[PBEsol] hexagonal InGaO3 (space group P63/mmc), (10-10) surface, 8.6 Å film: surface energy per unit area = 1.00 J/m²
[PBE] Lu3ScS4 (space group Pm-3m, #221): atomic volume = 19.1 Å^3/atom
[PBEsol] HfZrO4 (space group I-4m2), (100) surface, 6.0 Å film: surface energy per unit area = 1.06 J/m²
[PBE] Ni (space group Fm-3m), (001) surface, 5.3 Å film: electronic DOS in a window of about ±0.2 eV centered on the Fermi energy = 1.674 states/eV per atom, spin polarization around the Fermi energy = -78.26 %, largest local magnetic moment (spin contribution) = 0.745 μ_B
[r2SCAN] ReNCl4 (space group I4, #79), neutral interstitial O atom, supercell size: 24 atoms, reference: pure elements (remark: doubtful: it includes the strain energy of another functional's geometry): formation enthalpy = 0.41 eV
[PBE] Cs2NiF6 (space group Fm-3m, #225), (110) surface plane, slab thickness = 12.5 Å: electron affinity = 5.79 eV
[PBEsol] HgZnSSe (space group R3m), (11-20) surface, 12.2 Å film: electron affinity = 4.72 eV
[LDA] CrI2 (space group Cmc21), sheet, 1 layer (remark: doubtful: it relaxed to a cell whose proportions differ from the given one's by over 8%): cleaving energy = 0.23 J/m²
[HSE06] TiGe2O6 (space group C2, #5), (001) surface plane, slab thickness = 17.3 Å: electron affinity = 3.62 eV
[PBE] ScCu2AlO4 (space group P2/m), neutral Cu-on-Sc antisite, 32-atom cell (remark: doubtful: the moment doesn't fit the electron count, so bands are partly filled on this k-mesh): calculated largest spacing between adjacent energy levels near the Fermi level = 1.675 eV, calculated energy gap between occupied and unoccupied states = 0.000 eV
[PBE+D3(BJ)] MoReS4 (space group P-1), Se substituting for S (site 3 of 4), 1 in 16: unit-cell edge length a = 3.127 Å, lattice parameter b = 5.449 Å, lattice constant c = 12.52 Å, average of the 3 shortest interatomic distances from the doping site = 2.536 Å, volumetric strain based on volume per atom = 1.294 %
[PBE] LiBaBi (space group P-6m2, #187), (11-20) surface plane, slab thickness = 12.1 Å: electron affinity = 2.85 eV